DFT results

DFT-r2SCAN gives calcium ferrite-type CaAl2O4 (Pnma) a maximum M2 (longitudinal acoustic mode) of 0.24 10⁻¹⁵ s³/kg, a max. Brillouin FOM (n⁷p²/ρv) of 2.5 10⁻⁹ m² s/kg, a dn_avg/dP of -0.51 10⁻³ per GPa and a maximum stress-optic coefficient of 1.90 per TPa.

r²SCAN+U predicts that trirutile NiTa2O6 has a computed energy band gap of 3.4 eV.

DFT-r2SCAN predicts that Rh4ZnSi2 (I4/mmm) has a mass density of 9.75 g cm⁻³, an energy above the convex hull of competing phases of 63 meV/atom, an E_coh per atom of 5.36 eV/atom and a DOS at the Fermi level of 0.38 per eV per atom.

DFT-r2SCAN gives GaSb (I4/mmm) a cell volume per atom of 24 Å³/atom.

r²SCAN+U predicts that Li2NiO3 (C2/m) (temperature: 600, carriers: holes, doping: 19) has an AMSET hole mobility along the second-best axis at 600 K of 1 cm²/(V s), a fraction of hole scattering due to polar phonons in the pure crystal at 600 K of 99 %, an inverse hole lifetime due to polar phonons in the impurity-free crystal at 600 K of 311.7 per ps, an AMSET carrier mobility at a p-type doping level of 10¹⁹ cm⁻³ and T = 600 K of 1 cm²/(V s), an AMSET electrical conductivity at 600 K for a hole concentration of 10¹⁹ cm⁻³ of 2 S/cm and a maximum p-type power factor along the best axis at 600 K from AMSET of 5.3 μW/(cm K²).

DFT-r2SCAN predicts that SnSb3 (R-3m) has a bulk modulus of 32 GPa.

r²SCAN+rVV10 predicts that the (105) Ra2MgO3 surface (Immm) has a surface energy γ of 0.3 J m⁻².

DFT-HSE06 gives PbTi3O7 (P21/m) a cell volume per atom of 12 Å³/atom.